Simulation summary

Compound & Space group & System & Theory & Calculated VBM–CBM gap [eV] \\
\hline
Zr-Ti-Zn compound Zr2Ti2Zn & Cmmm & - & HSE & 0.00 \\
Ti-V-Mn compound TiV2Mn & Fm-3m & at the lattice parameters of TiV2Mo & DFT-LDA & 0.00 \\
LaBiGeN2O2 & P3m1 & - & B3PW91 & 2.45 \\
InGa3Al2As2Sb4 & P1 & ordered P1 structure with 36% unlike-atom pairs & PBE0 & 1.50 \\
VMnCo6 & P-6m2 & - & rVV10 & 0.00 \\
Mn4GaC2As & P-6m2 & external pressure of 3 GPa & r²SCAN & 0.00 \\
magnesium indium germanide (Mg4In3Ge) & P4/mmm & - & MS1 & 0.00 \\
Mg3S2Se & Cm & - & HSE & 4.00 \\